Task: estimate the r2SCAN result for a randomly substituted solid solution of CuInxGa1−xSe2 (x = 0.5) [I-42d].
Answer: enthalpy of formation -0.6 eV per atom

Task: estimate the r2SCAN result for CoW2B2 [Immm].
Answer: enthalpy of formation -0.4 eV per atom

Task: estimate the r2SCAN result for a randomly substituted solid solution of Ta1−xCrx (x = 0.25) [Im-3m].
Answer: enthalpy of formation 0.1 eV per atom

Task: estimate the r2SCAN result for Ga4TiO8 [C2/m].
Answer: enthalpy of formation -2.4 eV per atom